Calculated properties

Formula, Symmetry, Case, Method, Remark, Density of states within about 0.2 eV of the Fermi energy [states/eV per atom]
Sc₂PtPd, -, "slab model of the (110) surface, thickness ~9 Å, Ru replacing the outermost Pd atoms", HISS+SOC, doubtful, 0.393
TaNbCo(110), "Fmmm, No. 69", 6.4-Å-thick slab, PBEsol, -, 1.133
Au₆CuAl₂(001), "Fmmm, No. 69", 12.4-Å-thick slab, r²SCAN+SOC, doubtful, 0.317
VTeSe₄, "P1̄, No. 2", "nanosheet, 2-layer", LDA, -, 0.335
BaAuIn₂Si, "I4mm, No. 107", -, r²SCAN+SOC, -, 0.309
Co₂PtTe₆, "P3̄1m, No. 162", -, BEEF-vdW, -, 0.504
V₃Ni₂(110), "I4/mmm, No. 139", 3.5-Å-thick slab, BLYP, -, 1.456
Ag₃Cu, -, "slab model of the (0001) surface, thickness ~9 Å, Zn replacing the outermost Ag atoms", HSE06, -, 0.229
Sc5SbTe4, I4/m, "(100) surface, 9.2 Å film", HSE06, -, 0.489
PdTeSe, P21/m, "(010) surface, 9.8 Å film", r²SCAN+SOC, -, 0.346
TiV₂NiSi₂(112̄0), "R3̄m, No. 166", 3.7-Å-thick slab, r²SCAN+rVV10, -, 1.091
YPt₂Cu(100), "I4/mmm, No. 139", 6.1-Å-thick slab, r²SCAN+SOC, doubtful, 0.481